compound & space group & case & theory & remark & result & measured \\
\hline
rhombohedral H$_6$Na$_3$O$_7$Ta & R3 & +1.6% (0001) biaxial strain & LDA & doubtful & hole conductivity effective mass (directional harmonic mean) 5.138 m0 & - \\
orthorhombic KO$_6$ScSn$_2$ & Amm2 & - & PBE & - & hole conductivity effective mass (directional harmonic mean) 1.633 m0 & - \\
hexagonal Cl$_3$F$_3$Y$_2$ & P$\bar{6}$m2 & - & BLYP & doubtful & hole conductivity effective mass (directional harmonic mean) 1.084 m0 & - \\
ZnSc2Se4 & I-42m & on the lattice of ZnIn2Se4 & LDA & - & hole conductivity effective mass (directional harmonic mean) 1.592 m0 & - \\
tetragonal AsGa$_6$P$_5$ & P$\bar{4}$m2 & - & GLLB-SC & - & hole conductivity effective mass (directional harmonic mean) 0.227 m0 & - \\
rhombohedral O$_6$PbSnZr$_2$ & R3m & - & PBEsol & doubtful & hole conductivity effective mass (directional harmonic mean) 0.982 m0 & - \\
O3-CoNaO$_2$ & - & uniaxial strain ∥ [1$\bar{1}$00]: +3% & TASK & doubtful: the result may have an error that comes from the set-up or the analysis & hole conductivity effective mass (directional harmonic mean) 4.516 m0 & - \\
Na2CO3 & C2/m & +1% uniaxial strain along [001] & PBE+D3 & doubtful & hole conductivity effective mass (directional harmonic mean) 2.977 m0 & - \\
wurtzite AlSb & P63mc & -1.5% biaxial strain in the (0001) plane & GLLB-SC & - & hole conductivity effective mass (directional harmonic mean) 0.265 m0 & unstrained AlSb (F-43m): hole mass = 0.39 m_e \\
tetragonal LuO$_4$Ta & P$\bar{4}$m2 & - & PBE & doubtful & hole conductivity effective mass (directional harmonic mean) 1.530 m0 & - \\
AsBi$_3$Se$_6$ & - & 2D form, +2.4% uniaxial strain along the shortest lattice vector & r2SCAN & doubtful & hole conductivity effective mass (directional harmonic mean) 1.321 m0 & - \\
trigonal HfS$_2$Se$_2$Zr & P3m1 & +1.2% (0001) biaxial strain & LDA+SOC & doubtful: the gap is so narrow that the bands may be inverted & hole conductivity effective mass (directional harmonic mean) 0.401 m0 & - \\
monoclinic AlBa$_4$ScSe$_{10}$Y$_2$ & Cm & - & r2SCAN & - & hole conductivity effective mass (directional harmonic mean) 0.514 m0 & - \\
In3Al3PAs5 & P3m1 & - & LDA & - & hole conductivity effective mass (directional harmonic mean) 0.131 m0 & - \\
monoclinic Al$_4$CdO$_7$ & C2/c & uniaxial strain ∥ [100]: -1.2% & r2SCAN & doubtful & hole conductivity effective mass (directional harmonic mean) 1.694 m0 & - \\
monoclinic GeN$_8$Si$_5$ & Cc & - & LAK & - & hole conductivity effective mass (directional harmonic mean) 1.472 m0 & - \\
tetragonal AlNbO$_6$Pb$_2$ & P4/mmm & +1.5% biaxial strain in (001), no Poisson relaxation & LDA & - & hole conductivity effective mass (directional harmonic mean) 0.417 m0; mean biaxial stress (tension positive) 6.688 GPa & - \\
rhombohedral Ga$_2$LaO$_6$Y & R32 & P = 15 GPa & PBEsol & doubtful & hole conductivity effective mass (directional harmonic mean) 1.610 m0 & - \\
monoclinic S$_5$Se$_3$Zr$_4$ & Pm & - & PBE+D3(BJ) & - & hole conductivity effective mass (directional harmonic mean) 0.382 m0 & - \\
hexagonal AlInO$_6$Sc$_2$ & P$\bar{6}$m2 & P = 16 GPa & PBE & doubtful & hole conductivity effective mass (directional harmonic mean) 1.164 m0 & - \\
tetragonal AlCa$_2$O$_6$Ta & I4/m & P = 16 GPa & RPBE & doubtful & hole conductivity effective mass (directional harmonic mean) 2.093 m0 & - \\
orthorhombic AlIn$_2$N$_5$Sc$_2$ & Imm2 & - & PBEsol & doubtful & hole conductivity effective mass (directional harmonic mean) 0.559 m0 & - \\
pyrite-type MgTe$_2$ & Pa$\bar{3}$ & +3% biaxial strain in (111), no Poisson relaxation & r2SCAN & - & hole conductivity effective mass (directional harmonic mean) 0.599 m0; E$_{strain}$ 15.40 meV/atom; mean biaxial stress (tension positive) 2.632 GPa & - \\
trigonal Br$_6$MgZn$_2$ & P$\bar{3}$m1 & - & WC & doubtful: it relaxed to a cell whose proportions differ from the given one's by over 8% & hole conductivity effective mass (directional harmonic mean) 1.146 m0 & - \\
α-O$_5$V$_2$ & - & -1.2% (001) biaxial strain & r2SCAN & - & hole conductivity effective mass (directional harmonic mean) 3.615 m0; E$_{strain}$ 2.818 meV/atom; mean biaxial stress (tension positive) -3.112 GPa & - \\
tetragonal CaO$_6$PbTi$_2$ & P4mm & [110] axis strained by +1.5%, remaining dimensions unchanged & PBE & - & hole conductivity effective mass (directional harmonic mean) 0.559 m0; E$_{strain}$ 1.648 meV/atom; σ$_{uniaxial}$ (tensile > 0) 2.744 GPa & - \\
trigonal Al$_2$As$_3$Ga$_4$P$_3$ & P3m1 & [11$\bar{2}$0] axis strained by +1%, remaining dimensions unchanged & r2SCAN & - & hole conductivity effective mass (directional harmonic mean) 0.261 m0; E$_{strain}$ 0.949 meV/atom; σ$_{uniaxial}$ (tensile > 0) 1.507 GPa & - \\
Zn2Al2O5 & P63/mmc & -3% biaxial strain in the (10-10) plane, other dimensions held & PBEsol & - & hole conductivity effective mass (directional harmonic mean) 1.824 m0; E$_{strain}$ 26.82 meV/atom; mean biaxial stress (tension positive) -14.50 GPa & - \\
AgCl$_6$Cs$_2$Sb double perovskite & - & +2% biaxial strain in (110), no Poisson relaxation & LDA & - & hole conductivity effective mass (directional harmonic mean) 0.363 m0 & - \\
tetragonal CaO$_7$Sr$_2$Zr$_2$ & I4mm & - & r2SCAN & - & hole conductivity effective mass (directional harmonic mean) 1.414 m0 & - \\
trigonal Li$_2$MgO$_8$P$_2$Sr & P$\bar{3}$ & - & PBE & doubtful & hole conductivity effective mass (directional harmonic mean) 5.834 m0 & - \\
CuF$_2$ & - & 2D form, isotropic in-plane strain of -1.2% & PBE & - & hole conductivity effective mass (directional harmonic mean) 1.942 m0; highest spin moment of any atom 0.709 μ_B; E$_{strain}$ 1.763 meV/atom; mean in-plane stress (σ$_{xx}$ + σ$_{yy}$)/2 (negative in compression) -0.527 N/m & - \\